With r2SCAN, we obtain for Li4CuZnSi2 in No. 115 a lowest principal plasma energy of 5.35 eV, an intermediate principal plasma energy normalized to the largest of 1, a solar absorptance of a flat surface of 43 %, a T_vis (daylight, 10 nm thick film) of 73 %, a Q_LSP (−ε′/ε″) at 633 nm of 0.00 and a reflectance (633 nm) of 11 %.
With derived from HSE06 and from r²SCAN's bands fitted to HSE06's (with spin-orbit coupling), we obtain for InGa12AlN14 in No. 25 (temperature: 300, bands: hse06, carriers: holes, doping: 19) a calculated E_gap with SO coupling of 2.54 eV.
Calculations on Cs4KBaNi6O12 in No. 2 with r²SCAN+U yield a formation enthalpy of -1.3 eV per atom.
With r2SCAN, we obtain for VOF3 in No. 88 an optical dielectric constant calculated with r2SCAN of 2.56.
Calculations on the (100) surface of Ti7WN8 in Fm-3m with PBEsol yield a specific surface energy of 1.5 J m-2.
Calculations on Nb5TcNi2B6(102) in No. 38 (spin-unpolarized) with r2SCAN yield a specific surface energy of 3.3 J m-2.
With r²SCAN+rVV10, we obtain for MgIn2GeN4 in I-4 a V/N of 13 Å^3/atom.
With r²SCAN, of the electrons alone, at long wavelengths, we obtain for Y2BeO4 in No. 62 a birefringence magnitude of 0.032 and an index of refraction (n) of 1.875.